Calculated properties

With the bands' velocities (r2SCAN, with PBEsol's spin-orbit correction), we obtain for AuPb2Sn (space group I-42m) a r2SCAN plasma frequency of 3.43 eV. With r2SCAN, we obtain for purple gold (AuAl2) a r2SCAN plasma frequency of 7.72 eV, a r2SCAN square-wire resistivity ρ (w = 8 nm, T = 300 K) of 17.5 uOhm cm, a Ziman resistivity ρe-ph at T = 77 K (r²SCAN) of 0.75 uOhm cm, a Drude scattering time τ at 300 K of 13.7 fs, a phonon-limited (1/ρ)(dρ/dT) at T = 300 K from r2SCAN of 0.388 % per K and a ratio of the largest to the smallest principal resistivity calculated with r2SCAN of 1.00. With r2SCAN, we obtain for B2 PdBe (space group Pm-3m) a r2SCAN plasma frequency of 7.29 eV, a r2SCAN square-wire resistivity ρ (w = 8 nm, T = 300 K) of 24.2 uOhm cm, a Ziman resistivity ρe-ph at T = 77 K of 1.27 uOhm cm, a r2SCAN Drude scattering time τ at 300 K of 9.1 fs, a phonon-limited (1/ρ)(dρ/dT) at T = 300 K from r2SCAN of 0.405 % per K and a ratio of the largest to the smallest principal resistivity calculated with r2SCAN of 1.00. Calculations on Hf3GaC2 (space group P6_3/mmc) with the bands' velocities (r2SCAN, with PBEsol's spin-orbit correction) yield a r2SCAN plasma frequency of 3.81 eV. With r2SCAN, we obtain for ScCuSi (space group Pnma) a r2SCAN plasma frequency of 2.09 eV, a r2SCAN square-wire resistivity ρ (w = 8 nm, T = 300 K) of 71.9 uOhm cm, a Ziman resistivity ρe-ph at T = 77 K of 5.64 uOhm cm, a r2SCAN Drude scattering time τ at 300 K of 22.6 fs, a phonon-limited (1/ρ)(dρ/dT) at T = 300 K from r2SCAN of 0.392 % per K and a ratio of the largest to the smallest principal resistivity calculated with r2SCAN of 2.21. With r2SCAN, we obtain for Hf5O2N5 (space group C2/m) a r2SCAN plasma frequency of 2.99 eV, a r2SCAN square-wire resistivity ρ (w = 8 nm, T = 300 K) of 37.8 uOhm cm, a Ziman resistivity ρe-ph at T = 77 K (r²SCAN) of 5.63 uOhm cm, a r2SCAN Drude scattering time τ at 300 K of 10.9 fs, a phonon-limited (1/ρ)(dρ/dT) at T = 300 K from r2SCAN of 0.445 % per K and a ratio of the resistivity along the least conductive direction to that along the most conductive of 7.72. Calculations on Y2Ni3Sn5 (space group Cmc2_1) with r2SCAN yield a r2SCAN plasma frequency of 2.18 eV, a r2SCAN square-wire resistivity ρ (w = 8 nm, T = 300 K) of 87.4 uOhm cm, a Ziman resistivity ρe-ph at T = 77 K (r²SCAN) of 15.38 uOhm cm, a r2SCAN Drude scattering time τ at 300 K of 12.6 fs, a phonon-limited (1/ρ)(dρ/dT) at T = 300 K from r2SCAN of 0.350 % per K and a ratio of the resistivity along the least conductive direction to that along the most conductive of 2.21. Calculations on Pt3Cd2In2 (space group R-3m) (spin-orbit: if heavy) with the bands' velocities (r2SCAN, with PBEsol's spin-orbit correction) yield a r2SCAN plasma frequency of 5.14 eV. Calculations on h-TiAl2 with r2SCAN yield a r2SCAN plasma frequency of 3.57 eV, a r2SCAN square-wire resistivity ρ (w = 8 nm, T = 300 K) of 30.0 uOhm cm, a Ziman resistivity ρe-ph at T = 77 K of 1.29 uOhm cm, a r2SCAN Drude scattering time τ at 300 K of 23.7 fs, a phonon-limited (1/ρ)(dρ/dT) at T = 300 K from r2SCAN of 0.408 % per K and a ratio of the largest to the smallest principal resistivity calculated with r2SCAN of 1.83. With r2SCAN, we obtain for La2PdAl4Ge2 (space group I4/mmm) a r2SCAN plasma frequency of 3.71 eV, a r2SCAN square-wire resistivity ρ (w = 8 nm, T = 300 K) of 47.5 uOhm cm, a Ziman resistivity ρe-ph at T = 77 K (r²SCAN) of 7.41 uOhm cm, a r2SCAN Drude scattering time τ at 300 K of 8.0 fs, a relative temperature coefficient of the electron-phonon resistivity, d(ln ρ)/dT, at 300 K of 0.359 % per K and a ratio of the largest to the smallest principal resistivity calculated with r2SCAN of 4.04. With r2SCAN, we obtain for cubic Laves phase LaMg2 a r2SCAN plasma frequency of 3.42 eV, a r2SCAN square-wire resistivity ρ (w = 8 nm, T = 300 K) of 75.4 uOhm cm, a Ziman resistivity ρe-ph at T = 77 K (r²SCAN) of 11.48 uOhm cm, a r2SCAN Drude scattering time τ at 300 K of 7.7 fs, a phonon-limited (1/ρ)(dρ/dT) at T = 300 K from r2SCAN of 0.345 % per K and a ratio of the largest to the smallest principal resistivity calculated with r2SCAN of 1.00. Calculations on LiPd6Te (space group I4/mmm) with r2SCAN yield a r2SCAN plasma frequency of 4.58 eV, a r2SCAN square-wire resistivity ρ (w = 8 nm, T = 300 K) of 29.6 uOhm cm, a Ziman resistivity ρe-ph at T = 77 K (r²SCAN) of 2.23 uOhm cm, a Drude scattering time τ at 300 K of 19.51 fs, a phonon-limited (1/ρ)(dρ/dT) at T = 300 K from r2SCAN of 0.351 % per K and a ratio of the largest to the smallest principal resistivity calculated with r2SCAN of 1.18.